Calculations on a cubic NaCl(100)/tetragonal InGaP2(001) [zincblende (100)] junction with r2SCAN+rVV10 yield a work of separation per unit area of 0.518 J/m², a shortest interatomic distance across the interface of 2.96 angstrom and an interfacial dipole of -1.21 eV. With r2SCAN+rVV10, we obtain for Pm-3m KMgF3(100) on I4mm Pb2ZrTiO6(110) [perovskite (100)] a work of separation per unit area of 1.62 J/m², a shortest interatomic distance across the interface of 2.10 angstrom and an interfacial dipole of -1.33 eV. With r2SCAN+rVV10, we obtain for a tetragonal ZnF2(100)/monoclinic LuNbO4(110) junction a work of separation per unit area of 1.23 J/m², a shortest interatomic distance across the interface of 1.93 angstrom and an interfacial dipole of 1.33 eV. Calculations on a fcc Cu(100)/tetragonal SnF4(001) junction with r2SCAN+rVV10 (remark: this method failed a lab check: work of separation) yield a work of separation per unit area of 0.605 J/m². Calculations on F-43m ZnS(110) on R-3m NaInS2(10-14) with r2SCAN+rVV10 with HSE06 band edges yield a valence band offset Ev(ZnS) − Ev(NaInS2) of 0.738 eV and a conduction band offset Ec(ZnS) − Ec(NaInS2) of 1.34 eV. Calculations on a hexagonal GaN(0001)B/trigonal HfS2(0001) junction, lattice match 2 with r2SCAN+rVV10 yield a work of separation per unit area of 0.679 J/m², a shortest interatomic distance across the interface of 2.30 angstrom and an interfacial dipole of -0.0409 eV. Calculations on a monoclinic TaSb2(001)/cubic In2O3(110) junction with r2SCAN+rVV10 (remark: this method failed a lab check: work of separation) yield a work of separation per unit area of 2.70 J/m². Calculations on amorphous Al0.7Si0.3N1.1 on GaN with DFT-r2SCAN (remark: a learned potential made the glass) yield a volumetric mass density of the gate dielectric of 2.84 g/cc and an insulator's high-frequency relative permittivity ε∞ of 4.03. With r2SCAN+rVV10 with HSE06 band edges, we obtain for Ni(111) on CuAlO2(01−12) (delafossite structure) an electron Schottky barrier of 1.86 eV. With r2SCAN+rVV10, we obtain for a cubic KCl(100)/hexagonal MgTe(10-10) junction a work of separation per unit area of 0.337 J/m², a shortest interatomic distance across the interface of 2.44 angstrom and an interfacial dipole of -1.99 eV. Calculations on amorphous Zr0.6Si0.4O2 on GaN with r2SCAN with hybrid band edges (remark: a learned potential made the glass; this method failed a lab check: barrier for electrons) yield an electron barrier height of 2.08 eV. With r2SCAN+rVV10, we obtain for the ML SnS/TiS2 interface an unrelaxed work of adhesion of 0.406 J/m², an interlayer distance of 2.96 angstrom, a contact work function of 5.92 eV and a sheet-induced vacuum level shift of -0.949 eV. Calculations on a tetragonal MoSi2(001)/orthorhombic SrSnO3(001) junction with r2SCAN+rVV10 (remark: this method failed a lab check: work of separation) yield a work of separation per unit area of 2.65 J/m². Calculations on Pm-3m KZnF3(110) on I41/amd TaBO4(100) with r2SCAN+rVV10 with HSE06 band edges yield a valence band offset Ev(KZnF3) − Ev(TaBO4) of -0.602 eV and a conduction band offset Ec(KZnF3) − Ec(TaBO4) of 0.483 eV. Calculations on a monoclinic ZrO2(110)/zircon-type HfSiO4(110) junction with r2SCAN+rVV10 yield a work of separation per unit area of 1.27 J/m², a shortest interatomic distance across the interface of 1.98 angstrom and an interfacial dipole of -1.61 eV. Calculations on an orthorhombic perovskite NaMgF3(010)/scheelite-type SrZnF4(001) stack with r2SCAN+rVV10 with HSE06 band edges yield a valence band offset Ev(NaMgF3) − Ev(SrZnF4) of -0.249 eV and a conduction band offset Ec(NaMgF3) − Ec(SrZnF4) of 1.70 eV. Calculations on a trigonal MgBr2(0001)/cubic AlAs(110) stack with r2SCAN+rVV10 with HSE06 band edges yield a valence band offset Ev(MgBr2) − Ev(AlAs) of -2.16 eV and a conduction band offset Ec(MgBr2) − Ec(AlAs) of 1.32 eV. With r2SCAN+rVV10, we obtain for the ML GaS/Tl(0001) interface an unrelaxed work of adhesion of 0.331 J/m², an interlayer distance of 3.18 angstrom, a contact work function of 3.62 eV and a sheet-induced vacuum level shift of 0.238 eV. Calculations on cubic ScF3(110) with a rutile IrO2(100) overlayer with r2SCAN+rVV10 with HSE06 band edges (remark: this method failed a lab check: a barrier's change between two metals on one substrate) yield an electron Schottky barrier of 3.56 eV and a hole Schottky barrier of 5.23 eV. Calculations on ζ-Ta4C3 [R-3m] with DFT-r2SCAN yield a bulk modulus K of 303 GPa. Calculations on a Sb/GaAs(110) stack with r2SCAN with HSE06 band edges (remark: this method failed a lab check: a barrier's change between two contacts on one III–V crystal; this method failed a lab check: a barrier's change between two nitrides or other such compounds on Si or Ge) yield an electron Schottky barrier of 0.605 eV and a hole Schottky barrier of 0.621 eV. Experimentally, Sb on GaAs has a Schottky barrier for electrons of 0.86 eV (300 K, n-type, highest reported value) and a Schottky barrier for holes of 0.46 eV (p-type, 3.0 ML Ga interlayer). Calculations on cubic SrTiO3(110) with an orthorhombic Ru5Si3(110) overlayer with r2SCAN+rVV10 with HSE06 band edges (remark: this method failed a lab check: a barrier's change between two metals on one substrate) yield an electron Schottky barrier of 0.360 eV and a hole Schottky barrier of 2.98 eV. With r2SCAN with hybrid band edges, we obtain for the amorphous B2Ti2O7/GaN insulator-semiconductor interface (remark: a learned potential made the glass; this method failed a lab check: barrier for electrons) an electron barrier height of 1.41 eV. With r2SCAN+rVV10, we obtain for a MAX-phase V2GaC(0001)/cubic ZnS(110) junction, lattice match 3 (remark: this method failed a lab check: work of separation) a work of separation per unit area of 2.60 J/m².